crystal; symmetry; system; expt.; method; result
hexagonal barium nickelate; P63cm; temperature: 300; -; Boltzmann equation in r²SCAN; "average lattice thermal conductivity at 300 K from the Boltzmann transport equation with r2SCAN 14.67 W/m-K; smallest principal value of the lattice thermal conductivity tensor at 300 K calculated with the r²SCAN functional 2.64 W/m-K; r2SCAN anisotropy ratio (max/min) of the lattice thermal conductivity κL at 300 K 14.7; mode-averaged phonon linewidth normalized by frequency at 300 K with the r2SCAN meta-GGA 1.5 %; wave-like tunneling fraction of the lattice thermal conductivity at 300 K from the Boltzmann transport equation with r2SCAN 5.89 %"
Ni3PtSi4; P21/m; -; -; r²SCAN; "plasma energy ħω_p (r2SCAN) 4.60 eV; line resistivity at 8 nm linewidth and 300 K (square cross-section, r2SCAN) 22.7 uOhm cm; phonon-limited resistivity at 77 K from the Ziman formula (r2SCAN) 2.22 uOhm cm; Drude momentum relaxation time at T = 300 K calculated with r²SCAN 13.9 fs; phonon-limited temperature coefficient of resistivity α (r2SCAN, 300 K) 0.380 % per K; ratio of the resistivity along the least conductive direction to that along the most conductive 1.70"
Co2Al4O9; P-3c1; -; -; GW (G0W0 from r²SCAN); calculated bandgap 3.5 eV
Cd2ZnO3; Imm2; (100) surface; -; r²SCAN; surface energy σ 0.9 J m-2
orthorhombic vanadium pentasulfide; Fdd2; -; V2S5 (phase not stated): density 3 g/cm³ (specific gravity); r²SCAN; "ρ_calc 2.10 g/cm3; decomposition energy ΔEd (compound minus competing phases) 275 meV per atom; cohesive energy 4.08 eV atom⁻¹"
delta-zirconium dihydride (1 1 1); Fm-3m; -; -; r²SCAN; vacuum work function 3.7 eV
ZnAl2GeAs4; I-42m; -; -; r²SCAN; "modulus of rigidity 44 GPa; Young's modulus E 110 GPa"
tetragonal magnesium aluminum oxide Mg5Al16O3; I4/mmm; -; -; PBEsol; heat of formation -0.6 eV atom⁻¹